Computed values

MACE-MPA-0 (machine-learned potential) gives Y3As2Bi (P-3m1) a cell volume per atom of 26.9 Å^3/atom. SOGGA gives Mg3Hf2TiZr3Pd3 (Cmm2) a cell volume per atom of 18.9 Å^3/atom.